Computed values

germanium substituting for indium together with added hydrogen near the amorphous HfO2/amorphous In3GaZn2O8 interface, 3.3 Å into the amorphous In3GaZn2O8 from interface 1
functional: r2SCAN meta-GGA
remark: one site in one model; a metastable level in HSE06; the glass itself may hold the carrier; the same calculation in HSE06 missed its lab check
(+1/0) charge transition level above the a-In3GaZn2O8 VBM: 0.80 eV

O vacancy with 2 added H atoms near the amorphous Al2O3/amorphous In3GaZn2O8 interface, 2.6 Å into the amorphous In3GaZn2O8 from interface 1
functional: TASK
remark: one site in one model; the glass itself may hold the carrier; the passivant doesn't stay bonded at the defect; the defect moves or rebonds away from this site; includes a wider rearrangement of the stack; an unsure charge correction; the same calculation in HSE06 missed its lab check
(+4/+2) charge transition level above the a-In3GaZn2O8 VBM: 0.65 eV